First-principles data

[r2SCAN+U] NaAg2UCl8 (P-1, No. 2): effective valence band density of states (300 K) = 1.3e+21 cm^-3, VB1–VB2 splitting in the spin channel of the VBM = 0.22 eV, energy offset to the valence-band maximum of the other spin channel = 0.02 eV
[r2SCAN+U] FrGdMo2O8 (P-3m1): effective valence band density of states (300 K) = 8.5e+20 cm^-3, VB1–VB2 splitting in the spin channel of the VBM = 0.00 eV, energy offset to the valence-band maximum of the other spin channel = 0.03 eV
[r2SCAN meta-GGA] Li3EuMnN3 (R-3, No. 148): effective valence band density of states (300 K) = 1.9e+21 cm^-3, VB1–VB2 splitting in the spin channel of the VBM = 0.03 eV, energy offset to the valence-band maximum of the other spin channel = 0.93 eV
[r2SCAN meta-GGA] BaTmPuO6 (P-31c, No. 163): effective valence band density of states (300 K) = 9.8e+19 cm^-3, VB1–VB2 splitting in the spin channel of the VBM = 0.08 eV, energy offset to the valence-band maximum of the other spin channel = 0.14 eV
[r2SCAN+rVV10] BaSrVS4 (P2_1/m, No. 11): effective valence band density of states (300 K) = 2e+20 cm^-3, VB1–VB2 splitting in the spin channel of the VBM = 0.01 eV, energy offset to the valence-band maximum of the other spin channel = 1.54 eV
[r2SCAN+U] MnCr2VO6 (P1): effective valence band density of states (300 K) = 1.5e+20 cm^-3, VB1–VB2 splitting in the spin channel of the VBM = 0.52 eV, energy offset to the valence-band maximum of the other spin channel = 0.89 eV
[r2SCAN+U] V6O7F5 (P1, No. 1): effective valence band density of states (300 K) = 2.6e+20 cm^-3, VB1–VB2 splitting in the spin channel of the VBM = 0.09 eV, energy offset to the valence-band maximum of the other spin channel = 2.30 eV
[r2SCAN+U] LaPrCr2O8 (I-4m2, No. 119): effective valence band density of states (300 K) = 1.4e+20 cm^-3, VB1–VB2 splitting in the spin channel of the VBM = 2.26 eV, energy offset to the valence-band maximum of the other spin channel = 0.03 eV